DFT results

Within r2SCAN+rVV10, HgAtF [P-1] is found to have a field gradient Vzz (Hg) of -25.9 ×10²¹ V/m², a field gradient's asymmetry (Hg) of 0.16, a quadrupole coupling size (Hg) of 242 MHz and a highest NQR line (Hg) of 122 MHz.
Within r2SCAN meta-GGA, Li2PaPt2 [R-3m, no. 166] is found to have a field gradient Vzz (Pt) of -25.4 ×10²¹ V/m² and a field gradient's asymmetry (Pt) of 0.00.
IrO6SnSr [P-31c, no. 163] was studied in r2SCAN meta-GGA, where its field gradient Vzz (Ir) equals 2.16 ×10²¹ V/m², its field gradient's asymmetry (Ir) equals 0.37, its quadrupole coupling size (Ir) equals 42.7 MHz and its highest NQR line (Ir) equals 21.8 MHz.
AgBrF2Hg [P21/m, no. 11] was studied in r2SCAN+rVV10, where its field gradient Vzz (Hg) equals -21.2 ×10²¹ V/m², its field gradient's asymmetry (Hg) equals 0.69, its quadrupole coupling size (Hg) equals 198 MHz and its highest NQR line (Hg) equals 107 MHz.
Within r2SCAN meta-GGA, AuNi3Zn2 [P4/mmm, no. 123] is found to have a field gradient Vzz (Au) of 2.18 ×10²¹ V/m², a field gradient's asymmetry (Au) of 0.00, a quadrupole coupling size (Au) of 28.8 MHz and a highest NQR line (Au) of 14.4 MHz.
AuBrF8Rb2 [Immm, no. 71] was studied in r2SCAN meta-GGA, where its field gradient Vzz (Au) equals -18.6 ×10²¹ V/m² and its field gradient's asymmetry (Au) equals 0.27.
Within r2SCAN meta-GGA, Ag5IrSc6 [Cmmm, no. 65] is found to have a field gradient Vzz (Ir) of -4.25 ×10²¹ V/m², a field gradient's asymmetry (Ir) of 0.45, a quadrupole coupling size (Ir) of 83.9 MHz and a highest NQR line (Ir) of 43.4 MHz.
Within r2SCAN meta-GGA, C2Ca2Ir [P-3m1, no. 164] is found to have a field gradient Vzz (Ir) of -66.9 ×10²¹ V/m² and a field gradient's asymmetry (Ir) of 0.00.
Cl4HgTl2 [Pbam, no. 55] was studied in r2SCAN+rVV10, where its field gradient Vzz (Hg) equals -19.6 ×10²¹ V/m², its field gradient's asymmetry (Hg) equals 0.44, its quadrupole coupling size (Hg) equals 183 MHz and its highest NQR line (Hg) equals 94.6 MHz.
Au2Cu2Mg [C2/m, no. 12] was studied in r2SCAN meta-GGA, where its field gradient Vzz (Au) equals -7.47 ×10²¹ V/m², its field gradient's asymmetry (Au) equals 0.47, its quadrupole coupling size (Au) equals 98.8 MHz and its highest NQR line (Au) equals 51.2 MHz.
Within r2SCAN meta-GGA, HoAu3Al7 [R-3c] is found to have a field gradient Vzz (Au) of -6.02 ×10²¹ V/m², a field gradient's asymmetry (Au) of 0.85, a quadrupole coupling size (Au) of 79.7 MHz and a highest NQR line (Au) of 44.4 MHz.
Within r2SCAN+rVV10, GaIrSr2 [R3m, no. 160] is found to have a field gradient Vzz (Ir) of 15.0 ×10²¹ V/m², a field gradient's asymmetry (Ir) of 0.00, a quadrupole coupling size (Ir) of 297 MHz and a highest NQR line (Ir) of 148 MHz.
Within r2SCAN meta-GGA, CuGe2PtY [I-4m2, no. 119] is found to have a field gradient Vzz (Pt) of -3.66 ×10²¹ V/m² and a field gradient's asymmetry (Pt) of 0.00.
Within r2SCAN+rVV10, Au2Se2Sr [I41/amd, no. 141] is found to have a field gradient Vzz (Au) of -42.1 ×10²¹ V/m² and a field gradient's asymmetry (Au) of 0.33.
AuGeSb2 [I-42d, no. 122] was studied in r2SCAN+rVV10, where its field gradient Vzz (Au) equals 8.22 ×10²¹ V/m², its field gradient's asymmetry (Au) equals 0.00, its quadrupole coupling size (Au) equals 109 MHz and its highest NQR line (Au) equals 54.4 MHz.
F8Hg2InTl [P-1, no. 2] was studied in r2SCAN meta-GGA, where its field gradient Vzz (Hg) equals 31.6 ×10²¹ V/m², its field gradient's asymmetry (Hg) equals 0.92, its quadrupole coupling size (Hg) equals 295 MHz and its highest NQR line (Hg) equals 167 MHz.